Calculated properties

We ran r²SCAN on the (102) facet of CeCr2Si2C (space group P4/mmm) and found that its work function is 3.8 eV.
We ran r²SCAN on the (111) surface of CaPt4Si2 (space group P42/mnm) and found that its work function is 4.2 eV.
When the (130) facet of lithium niobium oxide LiNb2O5 (space group Cmcm) is calculated with r²SCAN, the work function is 3.1 eV.
When the (110) facet of intermetallic PdGa2 (space group Fm-3m) is calculated with r²SCAN, the work function is 4.6 eV.
We ran r²SCAN on the (010) facet of intermetallic Rb2NaAu7 (space group Cmmm) and found that its work function is 3.5 eV.
When the (10-14) facet of ordered Hf0.5Ti0.5C (space group R-3m) is calculated with r²SCAN, the work function is 4.3 eV.
We ran r²SCAN on the (113) facet of intermetallic TaFePd6 (space group P4/mmm) and found that its work function is 4.7 eV.
When the (210) facet of calcium palladium antimonide CaPdSb (space group Pnma) is calculated with r²SCAN+rVV10, the work function is 4.1 eV.
When the (221) facet of protactinium germanide Pa3Ge (space group Pm-3m) is calculated with r²SCAN, the work function is 3.4 eV.
When the (11-22) facet of D8₈ Mn5Si3 is calculated with r²SCAN, the work function is 4.3 eV.
We ran r²SCAN on the (11-20) facet of intermetallic Ti2Co3Sn2 (space group R3m) and found that its work function is 4.3 eV.
We ran r²SCAN on the (101) surface of RhGe (space group Pnma) and found that its work function is 4.9 eV.
We ran r²SCAN on the (210) facet of intermetallic ZrAuIn (space group F-43m) and found that its work function is 4.0 eV.
We ran r²SCAN on the (10-12) surface of Nb2Mn3Ni (space group P63/mmc) and found that its work function is 3.8 eV.
When the (110) facet of intermetallic Fe2Pt (space group Fd-3m) is calculated with r²SCAN, the work function is 4.3 eV.
When the (110) facet of cobalt zinc germanide Co2ZnGe (space group Fm-3m) is calculated with r²SCAN, the work function is 4.8 eV.